First-principles data

Compound  Space group  Method  Unit-cell parameter a [Å]  c-axis lattice parameter [Å]
TiMo3Se8  P-6m2, hexagonal  r2SCAN+D3(BJ)  3.341  25.84